DFT results

Si-terminated TiSi(210) (lattice constants b < c < a) with adsorbed SiBrCl3 | rev-vdW-DF2 | closest Br(ads)–Ti(surf) contact: 2.79 angstrom | adsorbate Cl–Si bond length: 2.04 angstrom | adsorbate Si–Br bond length: 2.27 angstrom
HBr/C54-TiSi2(001) adsorption system with a bare substrate, coverage 0.64 per nm², intact | optB88-vdW (remark: the thin slab distorts; the surface is metastable, as it has a lower form; at best metastable, as a reacted form is lower in r2SCAN+rVV10) | shortest bond length between an Br atom of the adsorbate and an Ti atom of the surface: 2.76 angstrom
atomic bromine on the bare TiN(100) surface, coverage 0.86 per nm² | rev-vdW-DF2 | shortest bond length between an Br atom of the adsorbate and an Ti atom of the surface: 2.54 angstrom